First-principles data

Crystal  Space group  System  Method  Remark  Result
LaRu2Ga2B  P4/mmm  neutral Ga antisite on the B site, 24-atom cell, from the pure elements  PBEsol  -  formation energy 1.9 eV
RhPt2Pd8(001) surface  C2/m  11.8 Å film  PBEsol  -  work function 5.1 eV
Pt5Ni3  P4/mmm  -  PBEsol  -  elastic constant C13 209.3 GPa; elastic constant C33 312.2 GPa; elastic constant C44 128.2 GPa; largest spin moment on one atom 0.779 μB; Poisson's ratio (Hill average) 0.330
Mg4Pd2Sn5  P2/m  neutral Mg interstitial, 33-atom cell  AM05  -  density of states within about 0.4 eV of the Fermi level 0.393 states/eV per atom
LaAlGe2  P-3m1  -  HSE06  -  bulk modulus 71 GPa
BaIr2BP  I4mm  neutral Ir-site vacancy, 25-atom cell, from the pure elements  r2SCAN+SOC  doubtful: it includes the strain energy of another functional's geometry  formation energy 2.3 eV
ZrIBr2  Cmcm  -  HSE06+D3(BJ)  doubtful: the cells may differ in a second way, such as a distortion that only some of them made, so their differences needn't come from the stated change  density of states within about 0.4 eV of the Fermi level 0.136 states/eV per atom
FePtPdCu  I-4m2  neutral Cu antisite on the Fe site, 32-atom cell, from the pure elements  MACE-MPA-0 (machine-learned potential)  -  formation energy 0.3 eV
BaAg2GeSe2S2  Fmm2  -  r2SCAN  -  electron effective mass 0.19 m_e
ordered Hf0.75Zr0.25S1.75Se0.25  P3m1  Te atom occupying a S lattice site (site 1 of 7), 1 in 28  rVV10  -  computed widest gap near the Fermi level 0.470 eV; computed gap between filled and empty levels 0.470 eV
ScAuZnIn  F-43m  Hg atom occupying a Zn lattice site, 1 in 8  PBEsol  -  density of states within about 0.4 eV of the Fermi level 0.351 states/eV per atom
W2MoN3  P-6m2  S atom occupying a N lattice site (next to 6 W), 1 in 12  PBEsol  -  lattice constant a 2.880 Å; lattice constant c 8.668 Å; mean distance from the doped site to its 6 nearest neighbours 2.325 Å; change in volume per atom 3.400 %
Cr5Rh  P4/mmm  -  PBEsol+DMFT  -  largest lasting moment of a d shell in the paramagnet 1.432 μB; largest instantaneous moment of a d shell 2.525 μB
ordered Ga0.25Al0.75As0.625Sb0.375  Cm  neutral As-site vacancy (site 3 of 5), 32-atom cell  HSE06  -  computed gap between filled and empty levels 0.000 eV
B3NPAs  Cm  neutral B-site vacancy (next to 2 N), 24-atom cell, from the pure elements  optB86b-vdW  doubtful: it includes the strain energy of another functional's geometry  formation energy 1.7 eV
Tl2ReCl2Br4  C2/m  (001) surface, 5.9 Å film  optB88-vdW  not the ground state  magnetic moment 0.3 μB/atom